According to PBEsol on r2SCAN+rVV10 geometries, an MFM capacitor at V = 0 (film: Pca21 Hf0.5Zr0.5O2 (001), both electrodes: Mo (110)) (8 cation planes thick, ordered alloy, bcc Mo strained to fit the film, abrupt single-domain model, polarization counted from cubic fluorite, with 1/2 O removed and 1/2 F added for each outermost cation at its top interface, polarized toward the top interface) (remark: not checked against measurements) has an electric field in the film perpendicular to the interfaces (positive in the polarisation direction) of 0.3 MV/cm.

At the PBEsol on r2SCAN+rVV10 geometries level, an MFM capacitor at V = 0 (film: Pca21 HfO2 (001), both electrodes: Au (111)) (thickness 8 cation planes, fcc-Au strained in plane to the ferroelectric, atomically sharp interfaces, monodomain, polarization with respect to the cubic fluorite phase) (remark: not checked against measurements; an electrode reconstructed) shows an electric field in the film perpendicular to the interfaces (positive in the polarisation direction) of 0.7 MV/cm.

According to PBEsol on r2SCAN+rVV10 geometries, a wurtzite-type Zn0.67Mg0.33O(0001) capacitor with Al-terminated RhAl(001) electrodes at zero bias (8 cation planes thick, ordered alloy with zigzag chains of the rarer cation, CsCl-type RhAl strained to fit the film, single domain) (remark: not checked against measurements; the electrode is strained by up to 5.8%; an interface reacted; a band edge is near the Fermi level in r2SCAN+rVV10, so carriers may spill into the film) has an electric field in the film perpendicular to the interfaces (positive in the polarisation direction) of 2.9 MV/cm.

At the RPBE on r2SCAN+rVV10 geometries level, a TiN(001)/P4mm-PbZr0.5Ti0.5O3(001)/TiN(001) capacitor under short-circuit boundary conditions (17 cation planes thick, ending in PbO, ordered alloy, rock-salt TiN strained to fit the film, abrupt single-domain model) (remark: not checked against measurements; the electrode is strained by up to 5.5%; sensitive to spin; a band edge is near the Fermi level in r2SCAN+rVV10, so carriers may spill into the film) shows an electric field in the film perpendicular to the interfaces (positive in the polarisation direction) of 1.3 MV/cm.

At the r2SCAN+rVV10 level, a wurtzite Al0.67Sc0.33N(0001) film sandwiched between two Pd(110) electrodes under short-circuit boundary conditions (8-cation-layer monodomain film, zigzag-chain ordering of the minority cation, abrupt interfaces, face-centered cubic palladium strained to match) (remark: not checked against measurements; the electrode is strained by up to 5.6%; an electrode reconstructed) shows an electric field in the film perpendicular to the interfaces (positive in the polarisation direction) of -4.5 MV/cm.

According to RPBE on r2SCAN+rVV10 geometries, a wurtzite Al0.67Sc0.33N(0001) film sandwiched between two Mo(110) electrodes under short-circuit boundary conditions (8 cation planes thick, ordered alloy with zigzag chains of the rarer cation, bcc Mo strained to fit the film, abrupt single-domain model, with 1/3 N removed for each outermost cation at its top interface, polarized away from the top interface) (remark: not checked against measurements) has an electric field in the film perpendicular to the interfaces (positive in the polarisation direction) of 3.3 MV/cm.

According to LDA on r2SCAN+rVV10 geometries, an MFM capacitor at V = 0 (film: Pca21 HfO2 (001), both electrodes: Nb (110)) (8 cation layers thick, bcc Nb strained to match the film, single domain with abrupt interfaces, polarization relative to cubic fluorite) (remark: not checked against measurements) has an electric field in the film perpendicular to the interfaces (positive in the polarisation direction) of 2.7 MV/cm.

At the RPBE on r2SCAN+rVV10 geometries level, an MFM capacitor at V = 0 (film: Pca21 Hf0.5Zr0.5O2 (001), both electrodes: W (110)) (8 cation planes thick, ordered alloy, bcc W strained to fit the film, abrupt single-domain model, polarization counted from cubic fluorite, with 1 O added for each outermost cation at its top interface, polarized away from the top interface) (remark: not checked against measurements) shows an electric field in the film perpendicular to the interfaces (positive in the polarisation direction) of 0.3 MV/cm.

According to RPBE on r2SCAN+rVV10 geometries, a shorted capacitor of polar (Pca21) Hf0.5Zr0.5O2 (111) between Pt(111) electrodes (6 cation planes thick, ordered alloy, fcc Pt strained to fit the film, abrupt single-domain model, polarization counted from cubic fluorite, with 1/2 O added and 1/2 H added for each outermost cation at its top interface, polarized toward the top interface) (remark: not checked against measurements; an electrode reconstructed) has an electric field in the film perpendicular to the interfaces (positive in the polarisation direction) of 1.6 MV/cm.

According to r2SCAN+rVV10, a shorted capacitor of wurtzite Al0.67Sc0.33N (0001) on Mo(110) and under Ru(0001) (8 cation planes thick, ordered alloy with zigzag chains of the rarer cation, bcc Mo and hcp Ru strained to fit the film, abrupt single-domain model, polarized toward the top interface) (remark: not checked against measurements) has an electric field in the film perpendicular to the interfaces (positive in the polarisation direction) of 3.0 MV/cm.

At the r2SCAN+rVV10 level, wurtzite Zn0.67Mg0.33O(0001) sandwiched between short-circuited Ru(0001) electrodes (ordered-alloy slab of 8 cation planes, minority cations forming zigzag chains, hcp Ru strained to be commensurate with the slab, abrupt single-domain approximation) (remark: not checked against measurements; a band edge is near the Fermi level in r2SCAN+rVV10, so carriers may spill into the film) shows an electric field in the film perpendicular to the interfaces (positive in the polarisation direction) of 5.8 MV/cm.

According to TASK on r2SCAN+rVV10 geometries, an MFM capacitor at V = 0 (film: Pca21 HfO2 (001), both electrodes: Pt (111)) (thickness 8 cation planes, fcc-Pt strained in plane to the ferroelectric, atomically sharp interfaces, monodomain, polarization with respect to the cubic fluorite phase) (remark: not checked against measurements; the electrode is strained by up to 6.2%; an electrode reconstructed) has an electric field in the film perpendicular to the interfaces (positive in the polarisation direction) of 3.3 MV/cm.